Calculated properties

Crystal	Symmetry	System	Method	Remark	Result	experiment
PbNbO3	Pm-3m	on the lattice of BaNbO3	r²SCAN	-	density of electronic states g(E) within roughly 0.2 eV on either side of the Fermi level 0.409 states/eV per atom	-
BeO2	Pa-3	-	LDA	-	lowest optical phonon frequency at Γ (imaginary shown as negative) 382.8 1/cm; average high-frequency dielectric constant 3.795; directionally averaged long-wavelength refractive index 1.948; ne − no 0.000	-
NbCsCl6	R-3	at 8 gigapascals	HSE06	-	atomic volume 22.9 A^3/atom	-
WTaS4	P-6m2	-	rVV10	-	bulk elastic modulus 59 GPa	-
Rb2Sb2STe2Se	P1	-	GGA-PBEsol	-	Debye temperature from elastic constants 103.8 K	-
Cd4SeTe3	I-42m	-	r²SCAN	doubtful	static relative permittivity 10.7	-
RbCsO	F-43m	-	SevenNet-0 (machine-learned potential)	-	stiffness matrix element C11 53.38 GPa; stiffness matrix element C12 2.30 GPa; stiffness matrix element C44 -8.31 GPa	-
CaF2-type NiSi2	-	-	GGA-PBEsol	without LO-TO splitting	highest optical phonon frequency at Γ 331 1/cm	-
TiO2	Pmmn	-	RPA@r²SCAN	doubtful: it includes the strain energy of another functional's geometry	enthalpy of formation -3.12 eV per atom	TiO2 (rutile, P42/mnm): formation enthalpy = -218 kcal/mol
GaCdSbTe	R3m	-	HSE06	-	calculated band-gap energy 0.72 eV	-
LN-type SnZnO3	-	biaxially strained by +3% in the (11-20) plane	GGA-PBEsol	-	lowest optical phonon frequency at Γ (imaginary shown as negative) 95.07 1/cm	-
Ag4NaBr5	I4/mmm	-	GFN1-xTB (tight binding)	-	lowest optical phonon frequency at Γ (imaginary shown as negative) 16.56 1/cm	-